{"compound": "Sc4AsSb2Bi", "space_group": "P2/m", "system": "neutral vacant antimony site (Va_{Sb}) (site 2 of 2), cell size N_atoms = 32", "method": "hybrid DFT (HSE06)", "electronic density of states near the Fermi level (within about 0.4 eV) [states/eV per atom]": 0.166}
{"compound": "YV6Sn6", "space_group": "P6/mmm", "system": "gallium on the tin site (Ga_{Sn}) (6-fold site), substituted fraction x = 1/18", "method": "DFT (r2SCAN)", "cell parameter a [Å]": 5.461, "length of lattice vector c [Å]": 9.199, "mean distance between the dopant and its 6 nearest neighbours [Å]": 2.725, "volume change per atom [%]": -0.792}
{"compound": "(10-10)-oriented Ti3Mo3Al2 surface", "space_group": "R32", "system": "d_slab = 4.1 Å", "method": "r²SCAN+SOC", "work function φ [eV]": 3.89}
{"compound": "PdZrWSe6", "space_group": "Cm", "method": "r²SCAN+D3(BJ)", "formation energy per atom [eV per atom]": -0.72}
{"compound": "BeCd4Te5", "space_group": "Imm2", "method": "r²SCAN+D3(BJ)+SOC", "remark": "doubtful: it includes the strain energy of another functional's geometry", "formation energy per atom [eV per atom]": -0.47}
{"compound": "CaPdSi", "space_group": "P21/c", "system": "Pt substituting for Pd, 1 in 8", "method": "BEEF-vdW", "remark": "doubtful: it includes the strain energy of another functional's geometry", "substitution energy E_sub [eV]": -0.55}
{"compound": "(11-20)-oriented Al2B2P3As surface", "space_group": "P3m1", "system": "d_slab = 7.0 Å", "method": "DFT (r2SCAN)", "EA [eV]": 4.05}
{"compound": "Hf2PdNi3Al2", "space_group": "P-4m2", "system": "iron on the nickel site (Fe_{Ni}) (site 2 of 3), substituted fraction x = 1/12", "method": "DFT (r2SCAN)", "cell parameter a [Å]": 4.321, "length of lattice vector c [Å]": 6.179, "mean distance between the dopant and its 8 nearest neighbours [Å]": 2.619, "volume change per atom [%]": -0.200}
{"compound": "L12 MnPt3", "system": "bismuth on the manganese site (Bi_{Mn}), substituted fraction x = 1/8", "method": "hybrid DFT (HSE06)", "remark": "doubtful", "electronic density of states near the Fermi level (within about 0.4 eV) [states/eV per atom]": 0.465}
{"compound": "ordered Cs0.5Rb0.5H", "space_group": "P4/mmm", "system": "neutral interstitial cesium (Cs_{i}), relative to the pure elements, supercell of 32 atoms", "method": "MACE-MPA-0 (machine-learned potential)", "energy of formation [eV]": 2.94}
{"compound": "TaPt", "space_group": "Cmcm", "method": "DFT (PBEsol)", "electronic density of states near the Fermi level (within about 0.2 eV) [states/eV per atom]": 0.900, "⟨v_F⟩ [10⁵ m/s]": 3.363}
{"compound": "Hf2ZrS4Se2", "space_group": "P1", "system": "antimony on the zirconium site (Sb_{Zr}), substituted fraction x = 1/4", "method": "r²SCAN+D3(BJ)-ATM", "substitution energy E_sub [eV]": 4.99}